Simulation summary

At the DFT-r2SCAN level, Be3WN4 [Pmn21, orthorhombic] shows an atomisation energy per atom including spin-orbit effects of 5.74 eV per atom. At the DFT-r2SCAN level, sulvanite-type Cu3TaS4 [P-43m] shows an atomisation energy per atom including spin-orbit effects of 4.58 eV per atom. At the DFT-r2SCAN level, ZrTa4Ru5 [P4/mmm, tetragonal] shows an atomisation energy per atom including spin-orbit effects of 7.05 eV per atom. According to DFT-r2SCAN, Hf2(PO4)2(SO4) [Cc, monoclinic] has an atomisation energy per atom including spin-orbit effects of 6.02 eV per atom. At the DFT-r2SCAN level, KTaV2O8 [Pnma, orthorhombic] shows an atomisation energy per atom including spin-orbit effects of 6.08 eV per atom. At the DFT-r2SCAN level, Ta2W2O11 [C2] shows an atomisation energy per atom including spin-orbit effects of 6.66 eV per atom. At the r2SCAN+rVV10 level, C7H17Cl2F3N2O4Pt [P-1, triclinic] shows an atomisation energy per atom including spin-orbit effects of 4.10 eV per atom. At the DFT-r2SCAN level, Li4PtRuO6 [C2, monoclinic] shows an atomisation energy per atom including spin-orbit effects of 4.48 eV per atom.